Crystal  Symmetry  System  Theory  Remark  Result
tetragonal P42/nmc HfO₂ with Gd substituting 6.25% of the cation sites and charge-compensating vacancies on 1.56% of the O sites  -  epitaxial constraint: polar phase (111), biaxial strain -2%, orientation of lowest energy for this phase, 1 SQS, Hf₃₀Gd₂O₆₃  r²SCAN  not checked against measurements; the tetragonal cell is distorted, and is tetragonal only on average  tr(ε∞)/3 4.59
W  #229  Ga_W center  RPBE + defect scattering theory  spin-orbit coupling would change it  residual resistivity increase per at.% of defects, dilute limit 8.58 μΩ cm per at.%
clean c-TaN(100) with a distorted structure  -  C atom (bonded to H, O and 2 C) of intact adsorbed iPrOH, at a coverage of 0.65/nm²  r2SCAN ΔSCF on r2SCAN+rVV10 geometries  not checked against measurements; the thin slab distorts; the surface is metastable, as it has a lower form; the slab is probably too thin, so it may be 0.4 eV off  initial-state part of the C 1s shift (relative to C bonded to H, O and 2 C in gaseous iPrOH, after adding the adsorbate-free surface's work function) 1.25 eV
monoclinic (P21/c) ZrO2  -  clamped to the polar phase's (101) plane at -2% biaxial strain, in its own lowest orientation  r2SCAN+rVV10  the monoclinic phase is strongly distorted  theoretical density 5.810 g cm⁻³; effective frequency of the polar phonons 284 cm⁻¹
AlCl₃* + ScI₃* → AlCl₃I* + ScI₂* on Al₃Sc(111) (Al/Sc termination)  -  -  harmonic transition-state theory on RPBE//rev-vdW-DF2  only an estimate, as no saddle converged; further bonds break past the saddle  log10 of the forward rate constant in s⁻¹ at 200 °C, per site at unit coverages -0.1; log10 of the forward rate constant in s⁻¹ at 300 °C, per site at unit coverages 2.0; log10 of the forward rate constant in s⁻¹ at 400 °C, per site at unit coverages 3.5; common logarithm of the rate constant of the back reaction in s⁻¹ per site, at 300 °C and unit coverages 12.2
a free-standing (111) film of 4 cation layers cut from non-polar orthorhombic (Pbcn) Hf0.5Zr0.5O2  -  indexed on a 4.9 × 5.7 × 5.2 Å cell, Hf and Zr in alternate planes, bare  r2SCAN on r2SCAN+rVV10 geometries  not checked against measurements; it may have no barrier to the lower form; only metastable  γ_surf (mean of both faces) 1.40 J/m2; total energy relative to the bulk m-phase (P21/c) 636.8 meV per cation; magnitude of the vacuum potential step across the slab 0.12 eV
gas-phase reaction Zr(NEtMe)4 → Zr(NEtMe)3 + NEtMe  -  -  a collision-limit estimate on ωB97M(2)//PBE0-D3(BJ)  not checked against measurements  upper-bound log10 k(p→∞) at 200 °C, with k in s⁻¹ -20.8; upper-bound log10 k(p→∞) at 300 °C, with k in s⁻¹ -13.6; upper-bound log10 k(p→∞) at 400 °C, with k in s⁻¹ -8.5
amorphous SiO₂ with 4.1×10¹⁴ OH/cm²  -  reaction O-H* + Ru(EtCp)2 → O-Ru(EtCp)* + EtCpH (Ru(EtCp)2 = bis(ethylcyclopentadienyl)ruthenium) at a full inhibitor layer of methanesulfonic acid (bound by MeSO3H + OH* → CH3SO3* + H2O; 3.4 per nm²), 1.45 nm² surface unit cell  rev-vdW-DF2//r2SCAN+rVV10  not checked against measurements; a spectator ligand has slipped on or left its metal; one patch of a glass that a learned potential made; the slab has a lower form  transition-state energy relative to the separated reactants 2.80 eV; transition-state energy relative to the adsorbed state 3.49 eV; ΔE_rxn (separated reactants → adsorbed products) 2.93 eV
O(2×1)/Mo(110) with threefold-hollow adsorption at θ_O = 0.5  -  surface O atom (bonded to 3 Mo; level with the surface's top heavy atom; one of 8 alike)  PBEsol ΔSCF on r2SCAN+rVV10 geometries  -  O 1s XPS peak position on a Fermi-referenced binding-energy scale calibrated with one measured line 530.40 eV
surface reaction HCO(ads) → CH(ads) + O(ads) on C49-TiSi₂(021) with Si termination (lattice parameters a < c < b)  -  -  harmonic transition-state theory on RPBE//rev-vdW-DF2  -  log10(kf/s⁻¹) at 200 °C 8.0; log10(kf/s⁻¹) at 300 °C 8.8; log10(kf/s⁻¹) at 400 °C 9.4; common logarithm of the rate constant of the back reaction in s⁻¹ per site, at 300 °C and unit coverages -6.4
wurtzite Al0.67Sc0.33N with B on 16.7% of the cation sites  -  (0001) film at -1% biaxial strain, one quasi-random Al24Sc16B8N48 cell, uniform polarization reversal through the layered hexagonal structure  r2SCAN+rVV10  not checked against measurements  transition-state energy for polarization switching, relative to the initial polar state 262.6 meV per formula unit; energy of the switched state relative to the initial state, with the dopant sites unchanged 29.1 meV per formula unit
H-covered Ge(001)-2×1  -  reaction H* + H* → H2(g) (recombinative desorption; both atoms leave one Ge atom) with both atoms from the first of two neighbouring top atoms that aren't dimerised (GeH-H and GeH-H), surface cell area 2.56 nm²  r2SCAN+rVV10  not checked against measurements  reaction energy to the separated products 0.91 eV; E_rxn, adsorbed final state, no desorption 1.02 eV
α-In₂Se₃ bilayer whose upper layer (4-fold side up) shifts laterally from BaCcB to CbAaC over an AbBcA lower layer (4-fold side down)  -  εxx = εyy = -2%, atomic planes listed from the bottom, A/B/C for anions and a/b/c for cations  LDA  not checked against measurements; a layer's own planes slip at some shifts, so it may keep its form only by symmetry; a change to the β form may be easier than sliding  sliding activation barrier Ea 21.60 meV per unit cell; areal sliding energy barrier 1.638 meV/Å²
Cl atom loss from gaseous GaClI₂ to form GaI₂  -  -  CCSD(T)//ωB97X-D3(BJ)  not checked against measurements  bond dissociation energy at 0 K 4.00 eV
SiMe3(NHSiMe3) adsorbed on amorphous InGaZnO4 with 6.9 OH per nm²  -  adsorbed without dissociation, 0.86/nm²  rev-vdW-DF2//r2SCAN+rVV10  not checked against measurements; one small patch, and a learned potential made the glass; the surface is metastable, as it has a lower form  electronic adsorption energy ΔE_ads, exothermic negative -1.16 eV
Rh(111) with 4.0 Cl per nm² on its terrace  -  etch step *RhCl + *Cl → RhCl2(g) (the Rh is an adatom, and takes Cl from the terrace), 0.99 nm² cell  RPBE//r2SCAN+rVV10  not checked against measurements; a higher saddle may lie on the way; its electronic state is in doubt; r2SCAN+rVV10's magnetism here may be an artefact; the open-shell product is less sure  overall barrier including desorption (largest rise from any state to a later one) 2.40 eV
isolated Co adatom on the bare RuO₂(110) surface  -  unreacted adsorbed state  GGA-PBEsol  the same calculation in r2SCAN+rVV10 missed its lab check; the slab's magnetism may be an artefact  atomic binding energy to the surface, referenced to the atom in vacuum (positive if bound) 4.03 eV
glassy HfO₂  -  reaction Hf-O + NH3 → Hf-NH2 + H-O of one molecule with one Hf-O bond, at one 1.92 Å bond picked for a low transition state and for a low product, with the attacked Hf bonded to 7 O, and the leaving O to 2 Hf at an angle of 113° to the bond, with the molecule beside it, before it reacts  r2SCAN+rVV10  a learned potential made the glass; other bonds change too  r(Hf_attacked–O_leaving) 1.94 Å; Hf–N distance (attacked atom to the molecule's N) 2.98 Å; separation between the incoming molecule's N and the transferred H 1.02 Å; internuclear distance r from the migrating H to the leaving-group O 1.89 Å
reaction in water with H₂O₂ and Ge(OH)₃(OGe(OH)₃) as reactants and Ge(OH)₃(OOH) and Ge(OH)₄ as products  -  non-ionized species at 1 mol·L⁻¹ in pure water, solvent not modeled explicitly  PBE0-D3(BJ)/SMD//B3LYP-D4  checked against only a few measurements  reaction free energy at 25 °C 15.0 kJ/mol
Ne–Sb pair (neutral atoms, isolated)  -  most stable electronic state found, plus sign indicates excess positive charge on the Sb side  scalar-relativistic r2SCAN  -  dipole moment at a separation of 1.1 Å -3.87 D; dipole moment at a separation of 1.2 Å -3.81 D; dipole moment at a separation of 1.3 Å -3.68 D; dipole moment at a separation of 1.4 Å -3.48 D; dipole moment at a separation of 1.5 Å -3.23 D; dipole moment at a separation of 1.6 Å -2.93 D
an adatom of Au on free-standing monolayer 1T-ZrSe2  -  -  r2SCAN+rVV10  -  favored charge state with the Fermi energy at the gap centre 1 e
hydrogen-terminated diamond (111) surface with one H on each surface C  -  band of the bend of CH bonded to three C (mixed with the motion of the slab's own bonds; 32 modes per cell), 0.9 nm² supercell  GGA-PBEsol  not checked against measurements; rough, from few k-points  IR intensity per cell summed over both in-plane directions 10 km/mol
amorphous Ta₂O₅ with 4.7×10¹⁴ OH/cm²  -  reaction O-H* + MoOCl4 → O-MoCl4(OH)*, in-plane cell area 1.27 nm², pressure of the gas 10 Pa  transition-state theory on optB88-vdW//r2SCAN+rVV10  r2SCAN+rVV10 missed its lab check on sticking probabilities; includes a surface proton's move; one patch of a glass that a learned potential made; the product can fall back, so it assumes a further step that takes 1 s; the slab has a lower form; with estimated vibrations  log10 of the site-normalized net reaction rate in s⁻¹ at 150 °C, with competing channels neglected -8.2; log10 of the site-normalized net reaction rate in s⁻¹ at 250 °C, with competing channels neglected -6.8; log10 of the site-normalized net reaction rate in s⁻¹ at 350 °C, with competing channels neglected -6.7; log10 of the site-normalized net reaction rate in s⁻¹ at 450 °C, with competing channels neglected -7.6
amorphous Si3N4 with 4.3 NH2 and 4.3 NH per nm²  -  HfCl4 adsorbed on a full inhibitor layer of hexafluoroacetylacetone (enol) (bound by Hhfac + NH2* → C5HO2F6* + NH3; 1.7 per nm²), less one molecule per cell,, 1.16 nm² cell  transition-state theory on rev-vdW-DF2//r2SCAN+rVV10  not checked against measurements; one patch of a glass that a learned potential made; the slab has a lower form; with estimated vibrations  kB T² d ln k_des/dT for molecular desorption at 250 °C 1.49 eV; log10 of the first-order rate constant for molecular desorption in s⁻¹ at 150 °C -0.3; log10 of the first-order rate constant for molecular desorption in s⁻¹ at 250 °C 3.1; log10 of the first-order rate constant for molecular desorption in s⁻¹ at 350 °C 5.4
wurtzite ZnO  P63mc  Cu on Zn's site, charge +1, spin 1, about C1 symmetry, nucleus: O with 1 Cu at 1.88 Å and 3 Zn at 2.00 to 2.05 Å, 1.88 Å from the atom with the most spin  HSE06  -  local p-channel spin population (PAW-sphere projection) 0.181 electrons
diamond cubic Si  #227  Ge_Si–Siᵢ pair, charge +1, spin 1/2, about Cs symmetry, nucleus: Si with 3 Si at 2.37 to 2.39 Å and 1 Ge at 2.42 Å, 2.8 Å from the atom with the most spin  HSE06  this charge is never the stable one; the isotropic part lacks core polarization  ²⁹Si isotropic hyperfine coupling constant -88.4 MHz; anisotropic ²⁹Si hyperfine constant b (A∥ = a + 2b) 0.47 MHz
zinc-blende GaP  F-43m  Ru on Ga's site, with the pure elements as reservoirs  r2SCAN with HSE06 band edges  not checked against measurements  formation energy with the Fermi level at midgap 1.76 eV; preferred defect charge q with the electron chemical potential at mid-gap 0.00 e
zincblende GeSi  #216  Co_Ge center  DD-RSH-CAM  less sure for a partly filled d or f shell; a charge may not be stable; this method missed its lab check  trap level Et − Ev (-1/-2) 0.82 eV; trap depth Ec − Et (-1/-2) 0.19 eV
substitutional F at the O site in a-InGaZnO with In:Ga:Zn = 2:1:3  -  charge +1, as a fluoride ion, with F bonded to In at 2.11 Å, In at 2.42 Å, Zn at 2.42 Å, In at 2.44 Å  r²SCAN  a learned potential made the glass  highest harmonic vibrational frequency of the defect atoms (host fixed) 432 cm⁻¹; Bader charge q_Bader of that F -0.80 e
a-In–Ga–Zn–O with cation ratio In:Ga:Zn = 1:1:2  -  Zn atom (bonded to 4 O; 3.02 Å from the defect) at an O vacancy holding one H (charge +1; as H on metal; the missing O was bonded to 2 In and 2 Zn; nearest metals Zn at 1.9 Å, In at 2.1 Å, In at 2.5 Å, Zn at 3.0 Å and Ga at 3.4 Å)  HSE06 on r2SCAN geometries  such values missed their lab check; a learned potential made the glass  ⁶⁷Zn NQCC (C_Q) 33.0 MHz
CH₂NH₂ on the silicon-terminated PtSi(011) surface, Miller index referred to axes b < a < c  -  -  RPBE//rev-vdW-DF2  the same calculation in rev-vdW-DF2 missed its lab check  formation energy E_f with respect to gaseous CH₄, NH₃ and H₂ 0.84 eV
a-Al₂O₃ (7.2 F/nm²)  -  surface Al atom (bonded to F and 3 O, and to Cl of the adsorbate; 3.5 Å below the adsorbate-free surface's top heavy atom) beside intact adsorbed TaCl5, at a coverage of 0.90/nm²  PBEsol ΔSCF on r2SCAN+rVV10 geometries  its lab check passed, but had no case like this; one small patch, and a learned potential made the glass; the surface is metastable, as it has a lower form; its calibration, in a metal, may not carry over; a bond of the surface opens  Al 2p3/2 XPS peak position on a binding-energy scale zeroed at the adsorbate-free surface's vacuum level and calibrated with one measured line 81.11 eV